{"compound": "monolayer MoS2 with 8.6 S per nm² replaced by F", "system": "removal of one surface atom as SF4(g), A = 1.40 nm² per surface cell", "method": "RPBE//r²SCAN+rVV10", "remark": "not checked against measurements; a rebuilt layer, which a real surface needn't reach; an upper bound", "energy of removal at the most favourable site found, using surface ligands where any are needed [eV]": 11.87}
{"compound": "Cd adatom on free-standing 1H-WSe2 monolayer with a W monovacancy", "method": "rev-vdW-DF2 on r²SCAN+rVV10 geometries", "remark": "the same calculation in r2SCAN+rVV10 missed its lab check", "adsorption energy at the most stable site, relative to the isolated atom (positive = bound) [eV]": 1.45, "energy at the most stable site relative to an adatom on the pristine sheet [eV]": -1.29}
{"compound": "neutral Li atom interacting with a neutral Co atom in vacuum", "system": "most stable electronic state found within the spin-unrestricted approach", "method": "scalar-relativistic r²SCAN", "⟨S²⟩ at 1.3 Å": 2.08, "⟨S²⟩ at 1.4 Å": 2.07, "⟨S²⟩ at 1.5 Å": 2.05, "⟨S²⟩ at 1.6 Å": 2.04, "⟨S²⟩ at 1.8 Å": 2.05, "⟨S²⟩ at 2 Å": 2.06}
{"compound": "amorphous InGaZnO4 (a-InGaZnO4)", "system": "O atom (bonded to 1 In, 1 Ga and 1 Zn at 1.82 to 2.25 Å), undefected host, quenched structure no. 5", "method": "HSE06 on r²SCAN geometries", "remark": "such values missed their lab check; a learned potential made the glass", "C_Q(¹⁷O) [MHz]": 4.33}
{"compound": "HF on O-precovered Ru(0001) (9.8 O/nm²)", "system": "lateral cell area: 1.02 nm²", "method": "optB88-vdW//rev-vdW-DF2", "remark": "the same calculation in rev-vdW-DF2 missed its lab check on clean surfaces", "binding energy to the surface (negative if bound) [eV]": -0.48}
{"compound": "gas-phase protolysis Rh(CH2CHCHCH2)Cp + HCOOH → Rh(CH2CHCHCH2)(HCOO) + CpH", "method": "transition-state theory with Eckart tunneling on r²SCAN-D4//ωB97X-D3(BJ)", "remark": "the same calculation in ωB97M-V missed its lab check on rates", "log₁₀[k∞(100 °C)/(cm³ molec⁻¹ s⁻¹)]": -27.1, "log₁₀[k∞(200 °C)/(cm³ molec⁻¹ s⁻¹)]": -24.5, "log₁₀[k∞(300 °C)/(cm³ molec⁻¹ s⁻¹)]": -22.7, "log₁₀[k∞(400 °C)/(cm³ molec⁻¹ s⁻¹)]": -21.5}
{"compound": "wurtzite-type Al0.75Sc0.25N with yttrium substituted on 4.17% of the cation sites", "system": "fully relaxed, one Al34Sc12Y2N48 SQS, uniform switching through the layered hexagonal (P6_3/mmc) structure", "method": "HSE06 on r²SCAN+rVV10 geometries", "remark": "not checked against measurements", "polarization reversal barrier [meV per formula unit]": 126.9}
{"compound": "α-cristobalite SiO2(101) with 4.9 single silanols per nm²", "system": "reaction O-H* + HfCp(NMe2)3 → O-Hf(NMe2)3* + CpH (first ligand exchange), 1.63 nm² cell", "method": "transition-state theory on r²SCAN+rVV10", "remark": "this method missed its lab check on barriers; a higher saddle may lie on the way", "log10 k_ads→TS (k in s⁻¹) at 100 °C": 3.2, "log10 k_ads→TS (k in s⁻¹) at 200 °C": 5.3, "log10 k_ads→TS (k in s⁻¹) at 300 °C": 6.6, "log10 k_ads→TS (k in s⁻¹) at 400 °C": 7.6}
{"compound": "single Zr atom on freestanding monolayer h-BN with one B vacancy", "method": "rev-vdW-DF2 on r²SCAN+rVV10 geometries", "remark": "the same calculation in r2SCAN+rVV10 missed its lab check", "adsorption energy at the most stable site, relative to the isolated atom (positive = bound) [eV]": 12.22, "transition-state energy for penetration relative to the free atom [eV]": -10.12, "energy at the most stable site relative to an adatom on the pristine sheet [eV]": -11.13, "energy at the top of the pass-through path measured from the adatom state on the pristine monolayer [eV]": -9.03}
{"compound": "gas-phase dissociative electron attachment e⁻ + Ru(CO)3(thf) → Ru(CO)2(thf)⁻ + CO", "system": "thf: tetrahydrofuran", "method": "B2GP-PLYP-D3(BJ)//ωB97X-D3(BJ)", "remark": "not checked against measurements", "minimum energy thermochemically required for the reaction at 0 K [eV]": 0.89}
{"compound": "SiFCH3* ⟶ SiCH3* + F* at the Si-terminated (011) facet of IrSi (lattice constants b < a < c)", "method": "rev-vdW-DF2", "remark": "this method missed its lab check", "intrinsic activation energy of the surface step, from the adsorbed reactant [eV]": 0.49}
{"compound": "substrate-free cubic CeO2 film (Fm-3m fluorite phase, (100) orientation, 8 cation layers)", "system": "without adsorbed species", "method": "one-shot HSE06 on r²SCAN+rVV10 orbitals and geometries", "remark": "not checked against measurements; the k-mesh can miss a band edge", "average ionization potential of the two surfaces [eV]": 7.79}
{"compound": "silicon", "space_group": "Fd-3m", "system": "carbon impurity on a silicon site at a pure-edge Lomer dislocation, Burgers vector 1/2⟨110⟩, line along ⟨110⟩, glide plane (001), core structure: 5/7 ring, one defect per 15.4 Å of line", "method": "HSE06 on r²SCAN geometries", "remark": "the same calculation in r2SCAN missed its lab check; the crystal between the cell's cores is strongly sheared", "Eb to the dislocation (q = 0, Eb > 0 attractive) [eV]": 1.90}
{"compound": "SiO2/Si(111)", "system": "Si atom (bonded to 1 H at 1.49 Å and 3 Si at 2.34 to 2.35 Å; 0.8 Å into the Si from the interface) in a stack", "method": "r²SCAN ΔSCF on HSE06 geometries", "remark": "atoms' shifts narrowly missed their lab check; one small model of the interface; the frozen core made Si's shifts 12% too large in test molecules", "Si 2p CLS vs. mean BE inside the Si [eV]": 0.08}
{"compound": "Al(CH3CH(CH2)CH3)Cl2/RuAl(100) (Al-terminated)", "method": "detailed balance with unit sticking on rev-vdW-DF2", "remark": "this method missed its lab check on binding energies", "log10 of the thermal desorption rate constant k_des in s⁻¹ at 200 °C": -6.0, "log10 of the thermal desorption rate constant k_des in s⁻¹ at 300 °C": -1.8, "log10 of the thermal desorption rate constant k_des in s⁻¹ at 400 °C": 1.2}
{"compound": "wurtzite gallium nitride", "system": "Ga(i), M_tot = 1 μ_B at q = +2, M_tot = 0 μ_B at q = +1", "method": "HSE06 + one-dimensional multiphonon theory", "remark": "one vibration describes it poorly; near or past the s-wave limit, so it only shows fast capture; such values missed their lab check badly, and real capture can be far faster", "electron-capture cross section of the +2 charge state at 300 K, direct multiphonon process [cm²]": 1.4e-12, "electron-capture cross section of the +2 charge state at 150 K, direct multiphonon process [cm²]": 2.7e-12, "electron-capture cross section of the +2 charge state at 450 K, direct multiphonon process [cm²]": 9.9e-13, "electron capture coefficient Cn at 300 K by direct multiphonon capture, initial charge state +2 [cm³/s]": 3.6e-05, "activation energy of the electron capture cross-section near 300 K, charge state +2 [eV]": -0.02}
{"compound": "clean (110) surface of molybdenum", "system": "Si atom (bonded to 4 Mo of the surface) of reacted SiCl2 (split into Si (on Mo) and 2 × Cl (on Mo)), adsorption density 0.89 nm⁻²", "method": "r²SCAN+rVV10", "remark": "other products may be lower", "d_min(Si_ads–Mo_surf) [Å]": 2.43, "maximum bond length r_max(Si–Mo_surf) [Å]": 2.77, "height above the topmost non-hydrogen atom of the adsorbate-free surface [Å]": 1.8}
{"compound": "substrate-free film of 12 cation planes cut parallel to (110) from a halite-type AlN crystal (Fm-3m)", "system": "without adsorbed species", "method": "one-shot HSE06 on r²SCAN+rVV10 orbitals and geometries", "remark": "not checked against measurements", "surface energy per unit area (mean of both faces) [J/m²]": 3.53, "E − E_bulk(wurtzite, P63mc) [meV per cation]": 735.8, "energy of the crystal that it was cut from relative to the bulk wurtzite (P63mc) phase [meV per cation]": 314.4}
{"compound": "monoclinic zirconia", "system": "N(i), charge -2, spin 1/2, about C1 symmetry, nucleus: N with 3 Zr at 2.12 to 2.18 Å and 2 O at 2.20 to 2.42 Å, part of the defect and with the most spin", "method": "HSE06 hybrid DFT", "remark": "this charge is never the stable one", "site-projected net spin of p character (PAW sphere) [electrons]": 0.492}
{"compound": "dissociation of an isolated AsHCl2 molecule into AsHCl and Cl⁻ upon capture of a free electron", "method": "PBE0-D3(BJ)//ωB97X-D3(BJ)", "remark": "not checked against measurements", "minimum energy thermochemically required for the reaction at 0 K [eV]": -0.35}
{"compound": "(100)-oriented orthorhombic HfO2 on amorphous Al2O3", "system": "Hf atom (bonded to 6 O at 2.01 to 2.14 Å; 1.6 Å into the orthorhombic HfO2 from the interface) in a stack", "method": "HSE06 hybrid DFT", "remark": "one small model of the interface", "ground-state intrinsic atomic orbital charge q_IAO of Hf [e]": 1.52}
{"compound": "gaseous YCl⁻", "system": "doublet, anion of: yttrium monochloride", "method": "ωB97X-D3(BJ)", "Hirshfeld atomic charge of Y [e]": -0.56, "Hirshfeld atomic charge of Cl [e]": -0.44, "Hirshfeld spin population ρ_spin(Y)": 0.98, "Hirshfeld spin population ρ_spin(Cl)": 0.02}
{"compound": "fcc Rh(100) under a thin melt-quenched SiO2 layer deposited with about 4 extra O atoms per nm²", "system": "43 atoms/nm² layer, averaged over 2 samples, 116 Å² surface cell", "method": "r2SCAN meta-GGA", "remark": "a learned potential made the layer", "d_Rh-O (mean, added atom–substrate bonds) [Å]": 2.08, "d_Rh-Si (mean, added atom–substrate bonds) [Å]": 2.84}
{"compound": "a free-standing (001) film of 9 cation layers cut from rutile (P42/mnm) GeO2", "system": "bare", "method": "r²SCAN+rVV10", "remark": "not checked against measurements", "mean bond length of surface oxygen with 2 cation neighbours [Å]": 1.88, "mean QTAIM charge of surface O with 2 nearest-neighbour cations [e]": -1.17}
{"compound": "the aqueous cleavage of the Hf-N bond of Hf(OH)3-NH2 (a cluster model of the oxidised surface of a nitride of Hf) by OH⁻", "system": "3 further explicit waters, etchant at 1 mol/L, hydrolysis", "method": "ωB97M-V/SMD//B3LYP-D4", "remark": "this method missed its lab check; includes the metal's uptake of water; the metal may hold too few waters", "electronic energy of the reactant complex relative to the isolated reactants [kJ mol⁻¹]": -221.1, "ΔE‡ for Hf–N cleavage relative to separated reactants [kJ mol⁻¹]": -180.5, "Eel(product complex) − Eel(separated reactants) [kJ mol⁻¹]": -206.8}
{"compound": "adsorbed CH3 on Co/Si-terminated CoSi(100)", "method": "detailed balance with unit sticking on optB88-vdW//rev-vdW-DF2", "remark": "the same calculation in rev-vdW-DF2 missed its lab check on binding energies", "log10 of the thermal desorption rate constant k_des in s⁻¹ at 200 °C": -6.0, "log10 of the thermal desorption rate constant k_des in s⁻¹ at 300 °C": -2.0, "log10 of the thermal desorption rate constant k_des in s⁻¹ at 400 °C": 0.7}
{"compound": "surface-hydroxylated (-111)-oriented monoclinic HfO2 carrying 2.3 terminally bound and 2.3 bridged OH per nm²", "system": "reaction aniline → NHPh* + H* (by N-H scission), 1.31 nm² slab cell, gas phase at 10 Pa", "method": "transition-state theory on optB88-vdW//r²SCAN+rVV10", "remark": "r2SCAN+rVV10 missed its lab check on sticking probabilities; the adsorbed and transition states count from slightly different forms of the surface; the product can fall back, so it assumes a further step that takes 1 s; the reference surface relaxed to a lower form; the surface rearranged as it relaxed; with estimated vibrations", "log10 of the net rate per site in s⁻¹ at 150 °C, ignoring competing reactions": -8.0, "log10 of the net rate per site in s⁻¹ at 250 °C, ignoring competing reactions": -6.4, "log10 of the net rate per site in s⁻¹ at 350 °C, ignoring competing reactions": -6.6, "log10 of the net rate per site in s⁻¹ at 450 °C, ignoring competing reactions": -7.4}
{"compound": "Al2CuMg", "space_group": "Cmcm", "method": "TASK", "remark": "not checked against measurements", "total Fermi surface area, summed over both spins [Å⁻²]": 25.0, "mean Fermi velocity vF [×10⁵ m/s]": 10.6, "Fermi-level DOS per atom [states/(eV atom)]": 0.271}
{"compound": "Ta5Ni4P4", "space_group": "I4/m", "system": "r2SCAN structure", "method": "DFT (PBEsol)", "mean Fermi velocity vF [×10⁵ m/s]": 3.03}
{"compound": "pseudomorphic Ni on clean W-terminated WC(0001)", "method": "DFT (PBEsol)", "remark": "the same calculation in r2SCAN+rVV10 missed its lab check on wetting", "energy per atom to add ML 1, referenced to strain-free bulk metal (negative if wetting) [eV]": -0.26, "formation energy per atom of monolayer 2 relative to the unstrained bulk metal [eV]": 0.59, "formation energy per atom of monolayer 3 relative to the unstrained bulk metal [eV]": 0.50, "formation energy of the first monolayer per unit area, from the bulk metal and the bare substrate [J/m²]": -0.58, "cohesive energy per atom of the first monolayer on the substrate, including film–substrate bonding, vs. free atoms (positive = bound) [eV]": 5.72}
{"compound": "NiSi2", "space_group": "Fm-3m", "system": "Pt on Ni's site", "method": "r2SCAN meta-GGA", "remark": "not checked against measurements", "isotropic elastic dipole (positive for lattice expansion) [eV]": 9.7}
{"compound": "bare Pt(111)", "system": "reaction Hf(NMe2)4 → C8H23HfN4* + H* (by C-H scission; Hf(NMe2)4 = tetrakis(dimethylamido)hafnium) at a full inhibitor layer of (dimethylamino)trimethylsilane (bound by SiMe3(NMe2) → SiC5H14N* + ½ H2; 1.8 per nm²), less one molecule per cell,, 1.67 nm² cell, gas at 10 Pa", "method": "transition-state theory on optB88-vdW//r²SCAN+rVV10", "remark": "not checked against measurements; with estimated vibrations", "Arrhenius activation energy of the reaction from the adsorbed state at 250 °C [eV]": 0.72, "log10 of the first-order rate constant for reaction of the adsorbed species, in s⁻¹, at 250 °C": 6.2, "log10(k_rev/s⁻¹) at 250 °C": 6.1, "log10 of the reaction probability at 250 °C": 0.0}